Computed values

With r²SCAN+rVV10, we obtain for an inhibitor layer of iodoethane (bound by EtI + H* → C2H5* + HI) on amorphous Si3N4 with surface densities of 4.3 NH2 and 4.3 NH per nm² (A = 1.16 nm², θ = 0.9 molecules nm⁻²) (remark: one patch of a glass that a learned potential made; the slab has a lower form; this layer may not form) a highest occupied level of the slab (relative to vacuum) of -4.57 eV and a lowest unoccupied level of the slab (relative to vacuum) of -0.74 eV.